DFT results

| Formula | Symmetry | System | Theory | Result |
|---|---|---|---|---|
| orthorhombic Cu$_4$ZnAl$_3$ | Pmma | Sn incorporated on the Al sublattice (site 1 of 3), substituted fraction x = 1/12 | HSE06 | density of states within about 0.4 eV of the Fermi level 0.178 states/eV per atom |
| FeRh2Se4 | P-1 | Cr substituting for Fe, 1 in 4 | r²SCAN | density of states within about 0.4 eV of the Fermi level 0.314 states/eV per atom; net spin moment of the cell 0.015 μB; largest spin moment on one atom 3.328 μB |